First-principles data

DFT-r2SCAN run on RhSmSe3 in Pnma, no. 62, carriers: electrons, per-atom: 0.1 finished: r2SCAN superconducting Tc for n-type doping of 0.1 electrons/atom = 2.8 K, r2SCAN-based critical temperature for superconductivity in anisotropic theory under n-type doping of 0.1 electrons per atom = 3.1 K, EPC constant λ at an n-type doping level of 0.1 electrons/atom (r2SCAN) = 0.58, logarithmic average phonon frequency ω_log at a doping of 0.1 electrons per atom in r2SCAN = 13.1 meV
DFT-r2SCAN run on ScOsGe in P-62m finished: incompressibility = 179 GPa
DFT-r2SCAN run on Ta3S2 in Aem2, no. 39 finished: formation energy per atom = -0.88 eV/atom
perturbation theory (r2SCAN) run on Mo4Y2O15 in P2_1/c, no. 14 finished: ε∞ used in AMSET = 3.4
Boltzmann equation in PET-MAD, on a structure that the potential relaxed and DFT didn't run on IrTeSe in Pnma, temperature: 300 finished: average lattice thermal conductivity at room temperature from the Boltzmann transport equation with a machine-learned potential = 14.66 W m⁻¹ K⁻¹, largest principal value of the lattice thermal conductivity tensor at room temperature (machine learning interatomic potential, phonon BTE) = 25.51 W m⁻¹ K⁻¹, lowest principal lattice thermal conductivity (LTC) at room temperature from a phonon BTE calculation with a machine learning potential (MLP) = 8.33 W m⁻¹ K⁻¹, max/min LTC anisotropy at room temperature (MLIP-BTE) = 3.06, directionally averaged lattice thermal conductivity κL of the isotopically pure crystal at room temperature from the phonon BTE with an ML potential = 15.07 W m⁻¹ K⁻¹, average phonon broadening relative to mode frequency at room temperature from the BTE with a machine-learning force field = 0.30 %
DFT-r2SCAN run on GdMn2O5 in Pbam finished: incompressibility = 177 GPa
Boltzmann equation in PET-MAD, on a structure that the potential relaxed and DFT didn't run on AgCuCdO4 in C2/c, temperature: 300 finished: average lattice thermal conductivity at room temperature from the Boltzmann transport equation with a machine-learned potential = 6.12 W m⁻¹ K⁻¹, largest principal value of the lattice thermal conductivity tensor at room temperature (machine learning interatomic potential, phonon BTE) = 6.54 W m⁻¹ K⁻¹, lowest principal lattice thermal conductivity (LTC) at room temperature from a phonon BTE calculation with a machine learning potential (MLP) = 5.45 W m⁻¹ K⁻¹, max/min LTC anisotropy at room temperature (MLIP-BTE) = 1.20, directionally averaged lattice thermal conductivity κL of the isotopically pure crystal at room temperature from the phonon BTE with an ML potential = 6.18 W m⁻¹ K⁻¹, average phonon broadening relative to mode frequency at room temperature from the BTE with a machine-learning force field = 1.85 %
DFT-HSE06 run on IrN2 in P21/c finished: HSE06 lattice thermal conductivity in the a direction at room temperature from the phonon BTE = 164.02 W m⁻¹ K⁻¹, lattice thermal conductivity κb at room temperature from HSE06 BTE calculations = 199.49 W m⁻¹ K⁻¹, lattice thermal cond. κ_latt ∥ c (T = 300 K, HSE06, Boltzmann eq.) = 178.63 W m⁻¹ K⁻¹, mean free path above which phonons carry half of the heat at room temperature (Boltzmann transport, HSE06) = 393.4 nm, orientation-averaged phonon thermal conductivity at room temperature excluding phonon-isotope scattering (BTE with the HSE06 hybrid functional) = 191.87 W m⁻¹ K⁻¹, proportion of heat-carrying phonon scattering due to 4-phonon interactions at room temperature (Peierls-Boltzmann equation, HSE06 hybrid functional) = 1.5 %
linear response in r2SCAN run on PbBa in Cmcm, no. 63 finished: e-ph coupling parameter λ from the r²SCAN meta-GGA = 0.18
DFT-HSE06 run on ordered Hg0.25Cd0.5Zn0.25Sb in Pc, no. 7 finished: theoretical energy band gap = 0.30 eV
DFT-r2SCAN run on SiC (carborundum) in R-3m, no. 166, (11-23)-oriented surface finished: γ_surf = 3.13 J m⁻²; vs lab value: SiC (hexagonal, P63mc): mean surface energy 3 J/m²
Boltzmann equation in PET-MAD, on a structure that the potential relaxed and DFT didn't run on tetragonal thallium indium telluride, temperature: 300 finished: average phonon broadening relative to mode frequency at room temperature from the BTE with a machine-learning force field = 14.15 %
G0W0@r2SCAN, with spin-orbit coupling where it matters, at 300 K run on BaSr2O4 in I4/mmm, no. 139 finished: m*_DOS (holes, G0W0) = 2.96 m_e
DFT-r2SCAN run on BeCu3 in P4/mmm, no. 123 finished: transport spin polarization (negative if minority spins dominate) = 0.00 %, min. plasma freq. over all directions = 8.45 eV, maximum plasma frequency over all directions = 8.48 eV, ρλ = 7.2 10⁻¹⁶ Ω m², ρλ figure of merit along the optimum axis = 7.0 10⁻¹⁶ Ω m², resistivity–mean free path product along the least favorable axis = 7.7 10⁻¹⁶ Ω m²
r2SCAN+rVV10 run on ZnPo (zinc polonide) in F-43m, no. 216, temperature: 300 finished: LTC in the direction of easiest heat flow at room temperature from the phonon Boltzmann equation at the r2SCAN level = 10.84 W m⁻¹ K⁻¹, κL (avg., isotopically pure, 300 K, r2SCAN-BTE) = 11.00 W m⁻¹ K⁻¹, r2SCAN BTE 4ph share of heat-carrying phonon scattering at room temperature = 44.4 %, cutoff MFP giving half of the total lattice thermal conductivity at room temperature by the BTE with the r2SCAN meta-GGA = 238.9 nm, κph,a (300 K, r2SCAN BTE) = 10.84 W m⁻¹ K⁻¹, lattice thermal cond. κ_latt ∥ b (T = 300 K, r2SCAN, Boltzmann eq.) = 10.84 W m⁻¹ K⁻¹
DFT-r2SCAN run on BiScO3 in R-3 finished: magnetic moment = 0.00 μB/atom
DFT-r2SCAN run on Au2Zn2CuAgSi2Te8 in P-4, no. 81 finished: ρ_calc = 6.42 g cm⁻³, signed distance to the hull of all other phases (positive above) = 40 meV per atom, cohesive energy of the solid = 2.95 eV/atom
r2SCAN+rVV10 run on InBa2LiTe3 in P-3m1, no. 164 finished: formation energy per atom = -1.49 eV/atom
Eliashberg theory (on r2SCAN's linear response, with PBEsol's spin-orbit correction) run on ZnHf3N in Cmcm, no. 63 finished: r2SCAN superconducting coherence length in the clean limit, including any spin-orbit correction = 365 nm, λ⟨ω²⟩ (r2SCAN, with any SOC correction) = 240 meV², logarithmic average phonon frequency ω_log in r2SCAN, including any spin-orbit correction = 15.1 meV
r2SCAN with the gap of VASP's rev-vdW-DF2, with independent particles run on ZnAs2Cl2 in R-3m, gap: own, wavelength: 193, period: 100, width: 30, height: 150 finished: refractive index n of the film at 193 nm = 1.82, k_film(193 nm) = 1.72
DFT-r2SCAN run on LaTiTaO6 in P312 (remark: without LO-TO splitting) finished: highest-frequency Γ mode without LO–TO splitting = 757 cm-1
DFT-r2SCAN run on K2GeTe4 in Pnma finished: theoretical smallest direct gap = 0.70 eV
DD-r2SCANH with spin-orbit coupling run on SnGa4O8 in C2/m, no. 12 finished: DD-r²SCANH Eg(min. direct) − Eg(fundamental) = 0.04 eV
DFT-r2SCAN run on Ga3Li in P4_2/mnm, no. 136 finished: magnetic moment = 0.00 μB/atom
r2SCAN with independent particles and HSE06's gap run on CdSc2O4 in Pnma finished: Abbe number = 31.3
r2SCAN+rVV10 run on NaC5AsO in R3m finished: average volume per atom = 18.3 Å³ per atom
DFT-HSE06 run on Sn4Ge25 in I-4, no. 82 finished: theoretical energy band gap = 0.00 eV
r2SCAN+U run on Ta7Cu3O19 in P-1, no. 2 finished: ρ_calc = 8.51 g cm⁻³, signed distance to the hull of all other phases (positive above) = 15 meV per atom
DFT-r2SCAN run on CsFe2As2 in I4/mmm finished: average volume per atom = 24.3 Å³ per atom
DFT-r2SCAN run on PtPdMgBaO6 in P-31m, no. 162 finished: incompressibility = 97 GPa
DFT-r2SCAN run on Be8Ni11Ti(100) surface in P4/mmm, no. 123, nonmagnetic calculation finished: γ_surf = 2.68 J m⁻²
Boltzmann equation in r2SCAN+U run on CuSrO2 in Cmcm, no. 63 finished: wave-like tunneling fraction of the lattice thermal conductivity at room temperature from the Boltzmann transport equation with r2SCAN+U = 3.67 %, average phonon linewidth-to-frequency ratio at room temperature from the Boltzmann transport equation with r2SCAN+U = 2.20 %